Simulation summary

## Al$_3$Nb (space group #139), substitutional Hf impurity at the Al site (Hf$_{Al}$), lowest-energy inequivalent site, rich limits bounded by the elemental phases or spontaneous vacancy formation, competing compounds not considered
RPBE on r²SCAN geometries results
remark: not checked against measurements
solution energy of Hf under Nb-rich conditions, relative to bulk Hf: 0.30 eV
solution energy of Hf under Al-rich conditions, relative to bulk Hf: 0.86 eV

## Rh(111) clean surface, reaction WCl4* → WCl3* + Cl* (further dissociation; following WCl5 → WCl4* + Cl*; the grafted W is bonded to four Rh of the surface), periodic surface cell, 0.99 nm²
r²SCAN+rVV10 results
remark: r2SCAN+rVV10's magnetism here may be an artefact
ZPE correction to E$_a$: -0.01 eV

## single Au atom adsorbed on W(211)
transition-state theory on PBEsol results
remark: the same calculation in r2SCAN+rVV10 missed its lab check on barriers
adatom hop rate per path along the easy diffusion direction at 25 °C: 3.7e+06 s⁻¹
adatom hop rate per path along the easy diffusion direction at 100 °C: 4.2e+07 s⁻¹
adatom hop rate per path along the easy diffusion direction at 250 °C: 6.7e+08 s⁻¹
adatom hop rate per path along the easy diffusion direction at 400 °C: 3.1e+09 s⁻¹

## MoCl$_3$F$_3$ + HCl → MoCl$_4$F$_2$ + HF (gas-phase protonolysis)
transition-state theory with Eckart tunneling on ωB97M-V//ωB97X-D3(BJ) results
remark: this method missed its lab check on rates
log₁₀ reaction probability per collision (100 °C, high-pressure limit): -15.5
log₁₀ reaction probability per collision (200 °C, high-pressure limit): -13.2
log₁₀ reaction probability per collision (300 °C, high-pressure limit): -11.6
log₁₀ reaction probability per collision (400 °C, high-pressure limit): -10.5

## aqueous Si–Br bond breaking by H2O with HF as promoter in Si(SiH$_3$)$_3$–Br (cluster model for Si following halogen-based etching), 3 additional explicit water molecules, 1 M etchant, associative mechanism
ωB97M-V/C-PCM//B3LYP-D4 results
remark: this method missed its lab check; the change with temperature is unreliable; another of the molecules may react from a side branch more easily; rough, as its top isn't a saddle
decadic logarithm of the Eyring–Polanyi rate per bond in s⁻¹ at 80 °C with etchant at 1 mol dm⁻³: 5.7

## Ga-Zn-O in the amorphous phase (Ga:Zn at. ratio 5:1), Zn atom (neighbours O at 1.96, 1.98, 2.01 and 2.03 Å; nearest metal Zn at 3.06 Å; 2.44 Å from the defect) at interstitial H (charge 0; as unbonded H; nearest metals Zn at 2.4 Å, Ga at 2.6 Å, Ga at 2.7 Å, Ga at 2.7 Å and Ga at 2.8 Å)
HSE06 on r²SCAN geometries results
remark: a learned potential made the glass; this form is never the stable one in HSE06
s-orbital spin population in the atom's PAW sphere: -0.003 electrons
p spin population ρ$_p$ inside the atom's PAW sphere: -0.003 electrons
d-orbital spin population in the atom's PAW sphere: 0.002 electrons

## clean MnO(100), reaction Mn* + WF6(g) → [1 W in Mn's place, with 4 F adsorbed]* + MnF2(g) at a top Mn atom (originally bonded to 5 O), 1.35 nm^2 surface supercell
ωB97M-V//r²SCAN+rVV10 results
remark: not checked against measurements; the new atom lies far from the old one's site
conversion energy ΔE$_{conv}$: -0.94 eV

## gaseous RhCl(CO)3, name: tricarbonylchlororhodium
CCSD(T)//ωB97X-D3(BJ) results
remark: not checked against measurements
vertical ionisation energy (VIE): 9.33 eV
adiabatic IE: 9.16 eV
EA_v: 0.98 eV
adiabatic electron affinity E$_{ea}$: 1.51 eV
vertical detachment energy of the anion: 2.43 eV

## Al2Sc (space group Fd-3m), free-standing 1.83 nm thick (100) film, 19 atomic layers, both faces Al-terminated, 300 K, current along the more conductive in-plane <110> axis
DFT (r2SCAN) results
remark: not checked against measurements
width-normalized ballistic conductance at ΔE$_F$ = -0.2 eV: 9.52 G₀/nm
width-normalized ballistic conductance at ΔE$_F$ = -0.1 eV: 9.06 G₀/nm
width-normalized ballistic conductance at ΔE$_F$ = +0.1 eV: 7.82 G₀/nm
width-normalized ballistic conductance at ΔE$_F$ = +0.2 eV: 7.78 G₀/nm

## N diffusion into the Cu(110) surface, 1.8 N/nm², most stable site at depth ≤ 2.15 Å → most stable site at 2.15–4.3 Å depth
rev-vdW-DF2 results
remark: this method missed its lab check; a host atom moved far off its site; a whole plane shifted sideways, so it may depend on the slab's size
overall energy barrier without zero-point correction: 1.08 eV
shift in activation energy due to zero-point vibrations: -0.01 eV
kinetic prefactor (300 °C): 5.8e+12 s⁻¹

## second intermediate in the aqueous cleavage of the Si-Si bond of SiF2-Si on an edge of a ten-atom cage cut from silicon and capped with H, as on a (100) face (a cluster model of silicon) by OH⁻ with N(CH3)4⁺, 3 further explicit waters, etchant at 1 mol/L, its parts already together, associative path; at this point: with the bond broken and a new group on the center
ωB97M-V/SMD//B3LYP-D4 results
q$_{IAO}$(central Si): 1.64 e
charge of the departing Si atom in the intrinsic atomic orbital basis: -0.39 e
WBI of the newly formed Si–O bond: 0.79

## Si$_2$CN$_4$ (space group #41), substitutional Se impurity at the N site (Se$_{N}$), Wyckoff 8b, 1 × C at ⟨d⟩ = 1.21 Å, all Δμ = 0 relative to the elements
rev-vdW-DF2 with HSE06 band edges results
remark: not converged with the cell's size; not checked against measurements
midgap formation energy: 3.04 eV
energetically most favorable charge state, Fermi level halfway between VBM and CBM: 0.00 e

## ZrO$_2$ with an amorphous structure, one triplet O2 molecule, energetically preferred site in one glass model, centered 2.26 Å from the nearest atom of the unperturbed network, closest approach O–O at 2.31 Å, guest at rest
r²SCAN+rVV10 results
remark: a learned potential made the glass; the search can miss sites where the gas takes an electron or reacts
largest harmonic wavenumber of the guest species with the host immobilized: 1490 cm^-1
ω$_{harm}$ of the guest (2nd highest mode, fixed host): 300 cm^-1
3rd highest harmonic vibrational wavenumber of the guest in the rigid glass: 270 cm^-1
4th highest guest harmonic frequency in the frozen-host approximation: 220 cm^-1
5th highest guest harmonic frequency in the frozen-host approximation: 180 cm^-1
6th highest guest harmonic frequency in the frozen-host approximation: 130 cm^-1

## cubic ZnS, S vacancy (V$_{S}$), charge +2, atom: S with 4 Zn at 2.25 to 2.38 Å, 3.8 Å from the defect
HSE06 ΔSCF on r²SCAN geometries results
remark: such values missed their lab check, which had only other elements
S 2p XPS chemical shift relative to the defect-free host: 0.90 eV

## a shorted capacitor of polar (Pca21) Hf0.5Zr0.5O2 (001) between Au(110) electrodes, 8 cation planes thick, ordered alloy, fcc Au strained to fit the film, abrupt single-domain model, polarization counted from cubic fluorite
r²SCAN+rVV10 results
remark: this method missed its lab check; the electrode is strained by up to 6.0%; an electrode reconstructed; includes any change in the interface's bonding
change in electron Schottky barrier height on polarization reversal (P away from minus toward the electrode): -0.09 eV
effective screening length: -0.007 Å

## NbSi$_2$ (space group #180), solute Fe atoms, element-rich limits at μ$_i$ = μ$_i$(pure element) or where a vacancy formation energy reaches zero, other compounds neglected
RPBE on r²SCAN geometries results
remark: not checked against measurements
equilibrium interstitial diffusion activation energy Q in the Nb-rich limit, measured from its lowest-energy site: 3.01 eV
equilibrium interstitial diffusion activation energy Q in the Si-rich limit, measured from its lowest-energy site: 3.34 eV

## loss of one Cl atom from adsorbed SiCl$_3$N(CH$_3$)$_2$ to the surface, forming SiCl$_2$N(CH$_3$)$_2$* and Cl*, on Si-terminated Mo$_5$Si$_3$(110)
optB88-vdW//rev-vdW-DF2 results
remark: the same calculation in rev-vdW-DF2 missed its lab check; the saddle is mainly another motion than the bond's breaking
energy barrier for the surface reaction from the adsorbed initial state: 0.53 eV
TS energy vs. gas-phase reactant: -0.19 eV

## 4H-SiC (space group #186), S–Si defect pair (S$_{C}$–Si$_{C}$), 4H structure, charge state +2, at the carbon site coordinated by 4 silicon atoms at 1.89 Å
DFT (r2SCAN) results
remark: such values missed their lab check; the frozen core may make Si's shifts 10 to 20% too large
initial-state chemical shift of the silicon 2p binding energy for one atom 1.5 Å from the centre of the defect, referenced to the perfect lattice: 0.75 eV
initial-state chemical shift of the silicon 2p binding energy for one atom 1.6 Å from the centre of the defect, referenced to the perfect lattice: -1.94 eV
silicon 2p initial-state chemical shift in binding energy, referenced to the perfect lattice and averaged over the 2 atoms in the lower-valued of 2 distinct sets lying 2.7 Å from the centre of the defect: 0.23 eV
initial-state ΔE$_B$(Si 2p) w.r.t. perfect crystal (avg. of 2 atoms at r = 2.7 Å from defect center, higher-valued of 2 site types at this r): 1.39 eV
initial-state chemical shift of the silicon 2p binding energy for one atom 3.5 Å from the centre of the defect, referenced to the perfect lattice: 0.07 eV
initial-state chemical shift of the silicon 2p binding energy for one atom 3.6 Å from the centre of the defect, referenced to the perfect lattice: 1.27 eV

## amorphous-state HfOF$_2$, reaction Hf* + F* + SiI4(g) → HfI* + SiFI3(g) at a top Hf atom (originally bonded to 6 F), 1.39 nm^2 surface supercell
rev-vdW-DF2//r²SCAN+rVV10 results
remark: not checked against measurements; one site of one small amorphous model
reaction energy of the ligand uptake step: -0.06 eV

## Ru(C$_2$H$_4$)Cl$_3$ on Al/Ru-terminated RuAl(110)
optB88-vdW//rev-vdW-DF2 results
remark: the same calculation in rev-vdW-DF2 missed its lab check
formation energy referenced to solid Ru and gas-phase CH$_4$, HCl and H$_2$: -1.58 eV

## tetragonal (P42/nmc) Hf$_{0.5}$Zr$_{0.5}$O$_2$:Tb with Tb at a cation-site fraction of 12.5% and compensating V_O at an O-site fraction of 3.12%, zero external stress, random alloy modelled by one Hf$_{14}$Zr$_{14}$Tb$_4$O$_{62}$ SQS
DFT (LDA) results
remark: the same calculation in r2SCAN+rVV10 missed its lab check; the tetragonal cell is distorted, and is tetragonal only on average; nearer to cubic than to tetragonal
relative energy with respect to the ferroelectric Pca2_1 phase: -39.7 meV per formula unit

## amorphous In-Zn oxide (In:Zn = 2:1), O atom (bonded to 3 In at 2.06 to 2.09 Å), defect-free, quenched sample 8
LAK on r²SCAN geometries results
remark: such values missed their lab check; a learned potential made the glass
C_Q(¹⁷O): 4.72 MHz

## zinc-blende GaAs, Mg–Sn defect pair (Mg$_{Ga}$–Sn$_{Ga}$), charge 0, atom: As with 2 Ga at 2.43 Å, 1 Mg at 2.55 Å and 1 Sn at 2.57 Å, 2.6 Å from the defect
HSE06 ΔSCF on r²SCAN geometries results
remark: such values missed their lab check; one k-point can split like atoms by about 0.3 eV
As 3d XPS chemical shift relative to the defect-free host: -0.13 eV

## clean Ta(110) surface, C atom (in C3H9Si; bonded to 3 H and Si, and to Ta of the surface; one of 2 alike) of reacted SiMe3Cl (split into C3H9Si (on Ta) and Cl (on Ta)), adsorption density 0.81 nm⁻²
PBEsol ΔSCF on r²SCAN+rVV10 geometries results
remark: its lab check passed, but had no case like this; other products may be lower
C 1s binding energy (referenced to the Fermi level, calibrated to one measured line): 283.98 eV

## MoN (space group Pnma), Os on N's site
DFT (r2SCAN) results
QTAIM atomic charge q(Os): -0.72 e
Os site moment, m(Os): 0 Bohr magnetons
trace of the relaxation volume tensor: 15.8 Å^3
shortest Os-Mo interatomic distance: 2.31 Å
shortest Os-N interatomic distance: 2.87 Å

## Sb adatom on single-layer 1T-PtS$_2$
r²SCAN+rVV10 results
remark: not checked against measurements; functionals disagree on its spin
ΔE$_{ads}$ from the free atom (negative = exothermic): -0.639 eV

## single Co adatom on Al(111) with Mg in a quarter of its top layer
r²SCAN+rVV10 results
remark: not checked against measurements; the adatom is metastable, as it's lower once it enters or rearranges the surface; functionals disagree on its spin; the added element's arrangement is assumed
surface migration energy by the hopping mechanism, easiest direction: 0.901 eV
E$_a$ for exchange with a surface atom: 0.328 eV

## tellurantimony (Sb$_2$Te$_3$), substitutional Br impurity at the Te site (Br$_{Te}$), site 3a, first coordination shell 6 × Sb, average site–Sb distance 3.17 Å
hybrid DFT (HSE06) results
nearest-neighbour Br–Sb distance, charge state +1: 3.23 Å
distance of the Br atom from the lattice site, charge +1: 0.01 Å

## Si–H bond cleavage in Si(OH)$_3$-H by NH$_2$O⁻ in aqueous solution, 3 additional explicit water molecules, 1 M etchant, associative mechanism
r²SCAN-D4/SMD//B3LYP-D4 results
remark: this method missed its lab check
Gibbs free energy of the reactant complex relative to the separated reactants at 25 °C: -32.6 kJ/mol
Gibbs free energy of the first transition state (Si-O bond formation) relative to the separated reactants at 25 °C: 7.8 kJ/mol
ΔG of the first intermediate (adduct) vs. separated reactants at 25 °C: 0.2 kJ/mol
ΔG$_{TS2}$ relative to the free reactants (Si-H breaking, T = 25 °C): 31.7 kJ/mol
ΔG(IM2) relative to isolated reactants (bond cleaved, new group on central atom, T = 25 °C): 0.1 kJ/mol
free energy of the product complex with respect to the isolated reactants at 25 °C: -101.4 kJ/mol

## breaking of the Ge-H bond by aqueous NH$_2$O⁻ in germanium modeled as the cluster GeH$_2$(GeH$_3$)-H, 3 additional explicit water molecules, 1 M etchant, associative mechanism
LC-ωPBE-D3(BJ)/SMD//B3LYP-D4 results
remark: this method missed its lab check; the change with temperature is unreliable; ωB97M-V's barriers for Ge and SiGe are far above those from measured etch rates
decadic logarithm of the Eyring–Polanyi rate per bond in s⁻¹ at 80 °C with etchant at 1 mol dm⁻³: -7.3

## wurtzite-phase Al$_{0.67}$Sc$_{0.33}$N (0001) layer between two grounded Ru (0001) contacts, 10-cation-layer film, minority cations ordered in zigzag chains, hcp-Ru electrodes strained to the film lattice, monodomain model with sharp interfaces
PBEsol with a finer k-mesh on r²SCAN+rVV10 geometries results
remark: the same calculation in HSE06 missed its lab check
electron Schottky barrier height with polarization pointing away from the interface: 1.16 eV
electron SBH at the interface on the head side of the polarization vector: 1.44 eV
p-type Schottky barrier with polarisation pointing away from the interface: 1.68 eV
hole barrier height for polarization directed toward the interface: 1.40 eV

## SiMe3Cl adsorbed on fluorinated α-Al2O3(0001), with 5.1 terminal F and 5.1 bridging F per nm², undissociated, 0.73 molecules/nm²
r²SCAN+rVV10 results
energy cost of deforming the surface to its adsorbed geometry: 0.75 eV
ΔE$_{def}$ of the adsorbate: 0.15 eV
interaction term of the adsorption energy, with adsorbate and surface in their deformed geometries: -1.75 eV
E$_c$^nl contribution to E$_{ads}$: -0.36 eV